{"compound": "KLiAgVO4", "space_group": "I-4", "method": "HSE06", "calculated band gap [eV]": 4.1}
{"compound": "tetragonal Ni2ScB2C", "space_group": "I4/mmm", "method": "HSE06", "calculated band gap [eV]": 0.0, "lab value": "band gap 0 eV (a metal, no gap)"}
{"compound": "orthorhombic lanthanum scandium carbide (LaScC)", "space_group": "Pmmn", "system": "(010) slab, 13.7 Å thick", "method": "r2SCAN", "DOS within ~0.2 eV of E_F [states/eV per atom]": 0.768}
{"compound": "rhombohedral strontium iridium oxide (Sr3IrO6)", "space_group": "R-3", "system": "substitutional nitrogen on the oxygen site (site 1 of 2), 1-in-24 replacement", "method": "r2SCAN", "remark": "not the ground state", "calculated largest energy gap near the Fermi level [eV]": 0.426, "calculated energy of the lowest unoccupied state relative to the highest occupied state [eV]": 0.426}
{"compound": "trigonal Al3GaAsSb3", "space_group": "P3m1", "system": "neutral antimony-on-arsenic antisite, 32-atom cell, μ_i = μ_i(pure element)", "method": "N12", "energy of formation [eV]": 0.3}
{"compound": "InGa3PSb3", "space_group": "Amm2", "method": "GW (G₀W₀@HSE06)", "calculated largest energy gap near the Fermi level [eV]": 0.626, "calculated energy of the lowest unoccupied state relative to the highest occupied state [eV]": 0.626}
{"compound": "monoclinic ZrHfSe2Te2", "space_group": "Pm", "system": "ultrathin sheet, 2 monolayers", "method": "HSE06+D3(BJ)", "remark": "doubtful: this k-mesh is coarse for a metal", "electron affinity χ [eV]": 4.9}
{"compound": "monoclinic Co2Pd3Ni intermetallic", "space_group": "Cm", "method": "vdW-DF2", "DOS within ~0.4 eV of E_F [states/eV per atom]": 1.260, "electron spin polarization in an energy window around E_F [%]": -63.63, "maximum local spin moment [μB]": 1.843}
{"compound": "rhombohedral scandium selenide (Sc2Se3)", "space_group": "R-3m", "system": "ultrathin sheet, 2 monolayers", "method": "sX-LDA", "calculated lowest direct bandgap [eV]": 2.680, "lab value": "bulk Sc2Se3 (Fddd): band gap 2.13 eV"}
{"compound": "Ag4C4N4Te3S", "space_group": "Pm", "method": "PBEsol", "electron effective mass [m_0]": 0.54}
{"compound": "monoclinic Y4RhNi intermetallic", "space_group": "C2/c", "method": "r2SCAN", "formation enthalpy [eV atom⁻¹]": -0.4}
{"compound": "CrNi4", "space_group": "I4/m", "system": "(110) surface, 7.8 Å film", "method": "PBEsol", "workfunction [eV]": 4.6}